Calculated properties

| Crystal | Symmetry | Method | Remark | ΔH_mix relative to TiMo3Fe8 (P3m1) and TiW3Fe8 (P3m1) [meV per atom] |
|---|---|---|---|---|
| TiMo2WFe8 | P3m1 | PBEsol | doubtful: it includes the strain energy of another functional's geometry | -0.274 |